DFT results

r2SCAN+rVV10 gives Ag8Cd3Ge4TaTe12Se4 (No. 8) a volume of 30.4 Å³/atom.

DFT (r2SCAN) predicts that AgBe35O36 (No. 8) (remark: the magnetic order is undecided) has a net moment of 0.01 μB/atom.

hybrid DFT (HSE06) gives rhombohedral Ba2BiSbO6 a calculated band gap of 2.85 eV.

DFT (r2SCAN) gives the (12-1) surface plane of Sc11Nb3O24 (No. 1) a semilocal electron affinity of 3.31 eV and a semilocal ionisation energy of 7.03 eV.

DFT (r2SCAN) gives SrNiAl2 (No. 63) a volume of 20.9 Å³/atom.

DFT (r2SCAN) gives a neutral missing N atom in ScZr3N4 (No. 221) (N-rich conditions) a defect formation energy of 3.70 eV.

hybrid DFT (HSE06) predicts that LiSnCl3 (lithium trichlorostannate) (No. 148) has a calculated least direct gap of 3.99 eV and a calculated band gap with spin-orbit coupling of 3.94 eV.

DFT (r2SCAN) predicts that Ca2Ni7P4 (No. 31) has an energy of formation of -0.79 eV/atom.

DFT (r2SCAN) predicts that the (010) surface of Cu3Sn (Cmcm) has a surface energy of 0.91 J/m2.

DFT (r2SCAN) gives CrWO4 (No. 12) a density of 7.95 g/cm³, an energy above competing phases of -23 meV/atom and a cohesive energy of 6.15 eV/atom.

r2SCAN+D4 gives Ge4Se3S (No. 2) a shear modulus of 20 GPa and a Young's modulus of 48 GPa.

DFT (r2SCAN) gives Ta2As4O11 (No. 2) a volume of 14.7 Å³/atom.